DFT results

4H-CSi [P6_3mc, No. 186], O in an interstitial position neighboring substitutional O on the C site, 4H polytype, charge 0, on the C site with 4 Si at 1.89 Å, atom: Si with 1 O at 1.62 Å and 3 C at 1.85 to 1.90 Å, 1.6 Å from the defect
functional: r2SCAN ΔSCF
remark: such values missed their lab check; the frozen core may make Si's shifts 10 to 20% too large
Si 2p XPS chemical shift vs. the equivalent site in the defect-free crystal: 0.48 eV
ΔEB(Si 2p) relative to the perfect-crystal Si site average: 0.46 eV
initial-state component of the silicon 2p XPS chemical shift, referenced to the same crystallographic site in the defect-free host: 0.28 eV
screening contribution to the Si 2p binding-energy shift with respect to the corresponding site in the pristine crystal: 0.20 eV

C [Fd-3m, No. 227], cleavage along the (110) plane, interlayer spacing 1.26 Å at the cleavage plane
functional: r2SCAN
remark: on a k-mesh that may miss the band edges
calculated band gap at a rigid opening of 1.05 Å: 0.00 eV
calculated band gap at a rigid opening of 1.4 Å: 0.00 eV
calculated band gap at a rigid opening of 1.9 Å: 0.00 eV
calculated band gap at a rigid opening of 2.6 Å: 0.00 eV
calculated band gap at a rigid opening of 3.6 Å: 0.00 eV

Cu(100) without adsorbates, recoil ejection of Cu from the surface, kick along the outward normal to the Cu atom, which has 8 Cu-Cu bonds to the surface and is outermost, 1.01 nm² cell at 0 K
functional: PBEsol on r2SCAN geometries
remark: the same calculation in r2SCAN missed its lab check on differences between elements' cohesive energies
energy cost of removing a neutral copper atom with all atomic positions fixed: 4.76 eV

adsorbed C atoms on the Ni-terminated δ-Ni2Si(100) facet (b < a < c setting), slab cell with a surface area of 1.05 nm²
functional: rev-vdW-DF2
remark: the surface itself rearranges
work function of the adsorbate-covered surface at 3.8 per nm²: 5.17 eV
mean net charge per adsorbate from Bader analysis, coverage 3.8 per nm²: -1.17 e
work function of the adsorbate-covered surface at 5.7 per nm²: 5.25 eV
mean net charge per adsorbate from Bader analysis, coverage 5.7 per nm²: -1.18 e

β-N4Si3, H in an interstitial position, charge state -1, free-carrier scattering neglected, defect concentration 1 × 10²⁰ cm⁻³, directionally averaged
functional: HSE06 (partly with r2SCAN force constants) + T-matrix and Boltzmann transport
remark: the same calculation in r2SCAN missed its lab check on dopants that give free carriers; the defect's scattering is probably a little low; this method makes the pure crystal's conductivity far too high
lattice thermal conductivity at 300 K with defect scattering from force-constant changes only (defect mass neglected): 141 W/(m·K)

fluorinated wurtzite ZnO(10-10), with 11.9 F per nm², ligand transfer F* + SnCl4 → Cl* + SnFCl3, which hands Cl to a top Zn atom (originally bonded to 4 F and 1 O), 1.34 nm² cell
functional: transition-state theory on RPBE//r2SCAN+rVV10
remark: r2SCAN+rVV10 missed its lab check on barriers; a higher saddle may lie on the way; much of the barrier may be the way back from a partly reacted state; the products lie above the transition state; the surface is metastable, as it has a lower form
log10 r (r in s⁻¹ per free site) from the gas phase at 1 Torr, 150 °C: -17.3
log10 r (r in s⁻¹ per free site) from the gas phase at 1 Torr, 250 °C: -13.9
log10 r (r in s⁻¹ per free site) from the gas phase at 1 Torr, 350 °C: -11.6

Nb(CH3O)4(ads) on NbSi2(10-12) with Si termination
functional: RPBE//rev-vdW-DF2
remark: the same calculation in rev-vdW-DF2 missed its lab check; some starts fell apart, so it may be short-lived
formation energy relative to Nb(s), CH4(g), H2O(g) and H2(g): 2.48 eV

decomposition of surface-bound H2 to 2 surface-bound hydrogen atoms on Mo(110) already carrying 3.6 Br per nm², slab cell with a surface area of 1.12 nm²
functional: RPBE//rev-vdW-DF2
remark: not checked against measurements
ΔE_rxn (species adsorbed separately): -0.93 eV

non-crystalline Si2N2O, reaction Si-N + NH3 → Si-NH2 + H-N of one molecule with one Si-N bond, molecule adsorbed but not yet reacted at one 1.72 Å bond chosen as representative, with 4 N around the target Si and 3 Si around the leaving N, at 118° and 128° to the bond
functional: r2SCAN+rVV10
remark: a learned potential made the glass
Bader charge on the attacked Si atom: 3.10 e
AIM charge on the departing nitrogen atom: -2.32 e
net atomic charge of the molecule's N from Bader analysis: -1.31 e
QTAIM charge of the transferred H atom: 0.47 e

gaseous SiH2(NHtBu)2, name: bis(tert-butylamino)silane (BTBAS)
functional: B2GP-PLYP-D3(BJ)//ωB97X-D3(BJ)
remark: not checked against measurements
vertical ionization potential: 8.22 eV
adiabatic ionization energy: 7.93 eV

HfF4 (100) surface, reaction Hf* + 4 F* + HBr(g) → Hf vacancy + HfF3Br(g) + HF(g) at a top Hf atom (originally bonded to 6 F), 1.52 nm² slab cell
functional: rev-vdW-DF2//r2SCAN+rVV10
remark: r2SCAN+rVV10 missed its lab check on which materials etch
net reaction energy per atom removed: 2.91 eV

wurtzite GaN [P63mc], In on Ga's site, neutral, averaged over directions
functional: HSE06 (partly with r2SCAN force constants) + T-matrix and Boltzmann transport
remark: the same calculation in r2SCAN missed its lab check
lattice thermal conductivity κL (300 K, 1e17 defects/cm³): 238 W/(m·K)
κL at 300 K with 1 × 10¹⁸ defects/cm³: 236 W/(m·K)
lattice thermal conductivity κl (300 K, 1e19 defects/cm³): 219 W/(m·K)
phonon thermal conductivity at 300 K and a defect density of 1 × 10²⁰ cm⁻³: 151 W/(m·K)
lattice thermal conductivity at 300 K for a defect concentration of 1 × 10²¹ cm⁻³: 66.3 W/(m·K)

clean (0001) facet of Ru, reaction Ru(chd)(CO)3 → Ru(chd)(CO)2* + CO* (Ru(chd)(CO)3 = tricarbonyl(1,3-cyclohexadiene)ruthenium) at a full inhibitor layer of bis(dimethylamino)dimethylsilane (bound by SiMe2(NMe2)2 → SiC6H17N2* + ½ H2; 1.9 per nm²), less one molecule per cell,, in-plane cell area 1.57 nm²
functional: rev-vdW-DF2//r2SCAN+rVV10
remark: not checked against measurements
reaction energy to the adsorbed products, relative to the separated reactants: -3.40 eV

Ge-doped m-ZrO2 (P21/c), 6.25 cat% Ge, fully relaxed, single Zr30Ge2O64 SQS
functional: LDA
remark: not checked against measurements
pseudocubic short-axis length: 5.073 Å
intermediate-length cell edge in the pseudocubic setting: 5.129 Å
longest pseudocubic axis: 5.270 Å

m-phase Hf0.5Zr0.5O2 (P21/c) containing yttrium at 6.25% and tantalum at 6.25% of all cations, film constrained in plane to the (001) net of the polar phase, biaxially strained by -2%, own lowest-energy orientation, alloy modeled by one Hf14Zr14Y2Ta2O64 SQS
functional: r2SCAN
remark: not checked against measurements
pseudocubic short-axis length: 4.960 Å
intermediate-length cell edge in the pseudocubic setting: 5.167 Å
longest pseudocubic axis: 5.391 Å

Al vacancy complexed with substitutional O on the N site at the 180° (10-10) domain wall in wurtzite AlN, zigzag IDB* wall, defect with q = -2 at (0.333, 0.667, 0) + (-0.333, 0.333, 0) (non-polar parent cell, fractional), A_wall = 93 Å² per defect, flat-wall switching path
functional: PBEsol on r2SCAN+rVV10 geometries
remark: not checked against measurements; uncorrected for its images' field, which can attract the wall
largest overall uphill energy for the domain wall to get past the defect, easier of the two directions: 3.510 eV
overall energy barrier for the domain wall to pass the defect, harder direction: 3.702 eV

the reaction CH2C(CH)N* → CH2CCH* + N* on Al-terminated θ-CuAl2(001)
functional: rev-vdW-DF2
remark: this method missed its lab check; the surface itself rearranges
activation energy from the adsorbed reactant: 1.37 eV

amorphous MoO3 with 4.1 OH/nm² (model of the native oxide on Mo), reaction Ru(dmbd)(CO)3 → C9H9O3Ru* + H* (by C-H scission; Ru(dmbd)(CO)3 = tricarbonyl(2,3-dimethylbutadiene)ruthenium), in-plane cell area 1.46 nm²
functional: HSE06-D3(BJ)//r2SCAN+rVV10
remark: r2SCAN+rVV10 missed its lab check on barriers; an electron probably moves on adsorption; from a constrained structure, not a true saddle; one patch of a glass that a learned potential made
activation energy from the adsorbed state: 1.30 eV

an isolated pair of neutral K and Fe atoms, lowest electronic state found, head-on collision, by centre-of-mass energy
functional: scalar-relativistic LDA
remark: not checked against measurements
apsis of the collision at 1000 eV: 0.4902 Å
apsis of the collision at 3000 eV: 0.3283 Å

clean TiN(100), trichloro(propyl)silane adsorbed, surface cell area 1.16 nm², p = 10 Pa
functional: transition-state theory on rev-vdW-DF2//r2SCAN+rVV10
remark: not checked against measurements
common logarithm of the fraction of sites occupied by the intact molecule at equilibrium at 250 °C, disregarding reactions: -0.2

HfC [Fm-3m], Cu migration by the vacancy mechanism, on Hf's site, paired with a vacancy of Hf
functional: RPBE on r2SCAN geometries
remark: not checked against measurements; a lower path may be missing; activation energies built on it missed their lab check
migration barrier in all three dimensions: 4.87 eV
highest transition-state energy among the impurity hops, referenced to the ground-state impurity–vacancy complex: 4.00 eV

free-standing (001) slab of polar orthorhombic (Pca21) Hf0.5Zr0.5O2 with 6 cation layers, polar axis c, Hf and Zr in alternate planes, in-plane lattice relaxed, with areas as cut, with 1 × (OH⁻ added on the positive face and H⁺ added on the negative face) per 26 Å² cell
functional: r2SCAN+rVV10
remark: not checked against measurements
mean cation–O bond length for 2-coordinate O on the positively polarized surface: 2.00 Å
average Bader charge on O atoms bonded to 2 cations at the positively polarized surface: -1.29 e
mean cation–O bond length for 4-coordinate O on the positively polarized surface: 2.21 Å
average Bader charge on O atoms bonded to 4 cations at the positively polarized surface: -1.36 e
mean bond distance to the cations for 2-coordinate OH on the positively polarised face: 2.23 Å
average QTAIM charge of OH with 2 cation neighbors at the surface with positive polarization charge: -0.70 e

aqueous cleavage of the Si-H bond of Si(AsH2)(SiH3)(OH)-H (a cluster model of silicon with arsenic) by HF2⁻, explicit solvation by 3 further H2O, 1 mol dm⁻³ etchant, by an associative mechanism
functional: ωB97M-V/SMD//B3LYP-D4
remark: this method missed its lab check; the change with temperature is unreliable
Δ‡G at 80 °C (greatest increase from the reactants or any preceding local minimum): 67.7 kJ/mol
log10 of the reaction rate per bond in 1/s from the Eyring equation at 80 °C with 1 M etchant: 2.9

amorphous indium zinc oxide with an atomic In:Zn ratio of 1:5, Zn atom (bonded to 4 O; 3.61 Å from the defect) at an O vacancy holding one H (charge -1; as H on metal; the missing O was bonded to 3 In; nearest metals In at 2.1 Å, In at 2.1 Å, In at 2.3 Å, In at 3.5 Å and Zn at 3.5 Å)
functional: LAK on r2SCAN geometries
remark: such values missed their lab check; a learned potential made the glass; it may ionize in a larger cell; metals trap two of the electrons, and in HSE06 such forms are almost never as stable as charge +1
QCC C_Q for Zn-67: 16.2 MHz

gas-phase reaction MoOCl4 + Si(OH)(OSiH3)3 → Mo(OSi(OSiH3)3)(OH)Cl4, second reactant: a molecular model of a lone silanol; surface modeled: silica
functional: transition-state theory with Eckart tunneling on PW6B95-D3(BJ)//ωB97X-D3(BJ) (ωB97X-V for some structures)
remark: not checked against measurements
log₁₀[k∞(100 °C)/(cm³ molec⁻¹ s⁻¹)]: -27.7
log₁₀[k∞(200 °C)/(cm³ molec⁻¹ s⁻¹)]: -25.4
log₁₀[k∞(300 °C)/(cm³ molec⁻¹ s⁻¹)]: -23.9
log₁₀[k∞(400 °C)/(cm³ molec⁻¹ s⁻¹)]: -22.9

bare W(110), F atom (bonded to Hf) of intact adsorbed HfF4, coverage 0.88 per nm²
functional: PBEsol ΔSCF on r2SCAN+rVV10 geometries
remark: its lab check passed, but had no case like this
binding energy Eb of the fluorine 1s level with respect to the Fermi energy after calibration to one experimental line: 684.60 eV

oxygen vacancy near the Si2N2O/Si(001) interface, site in the amorphous Si2N2O film, 2.8 Å off interface 2, CN = 2 (Si)
functional: r2SCAN
remark: one site in one model; shallow levels aren't counted
stable charge state throughout the Si band gap: 0.00 e

adsorbed CH3C(CH3)NCCH2 on Ni/Si-terminated NiSi(111)
functional: RPBE//rev-vdW-DF2
remark: the same calculation in rev-vdW-DF2 missed its lab check
formation energy referenced to gas-phase CH4, NH3 and H2: 6.33 eV

AlNi [Pm-3m, No. 221], V_Al–C complex, C adjacent to 5 Ni and 1 Al, with off-site displacement of host Ni
functional: r2SCAN
remark: not checked against measurements; the lone vacancy reconstructs, with one Ni atom moved from its own site to a site of Al
ZPE-uncorrected E_bind(C_i–vacancy) with attraction taken as positive: 1.31 eV
E_bind(C_i–vacancy) incl. ZPE (attraction positive): 1.31 eV

isolated neutral Ge–Zr atom pair, lowest electronic state found, unrestricted calculation
functional: scalar-relativistic MP2
remark: unlike r2SCAN's
net number of unpaired spins at a separation of 1.5 Å: 0.00
net number of unpaired spins at a separation of 1.6 Å: 0.00
net number of unpaired spins at a separation of 2.2 Å: 2

CaIr2B2 [Fddd], r2SCAN structure, axes a < b < c
functional: HSE06
Sharvin conductance per unit area through the (111) plane: 0.145 ×10¹⁵ S/m²

corundum (Al2O3), H in an interstitial position, in the q = +1 charge state
functional: r2SCAN
remark: such values missed their lab check
O 1s initial-state CLS (binding-energy scale, perfect-crystal reference) of one atom at a distance of 1.0 Å from the defect centre: 2.40 eV
O 1s initial-state CLS (binding-energy scale, perfect-crystal reference) of one atom at a distance of 1.7 Å from the defect centre: 0.79 eV
O 1s initial-state CLS (binding-energy scale, perfect-crystal reference) of one atom at a distance of 2.1 Å from the defect centre: 0.48 eV
O 1s initial-state CLS (binding-energy scale, perfect-crystal reference) of one atom at a distance of 2.3 Å from the defect centre: 0.43 eV
initial-state O 1s core-level binding energy shift relative to pristine bulk for an atom 2.6 Å from the defect center (3rd highest value among 3 inequivalent site types at that distance): 0.36 eV
O 1s BE(defective) − BE(pristine), initial state only, single atom, 2nd highest value of 3 kinds of site at 2.6 Å from the defect centre: 0.51 eV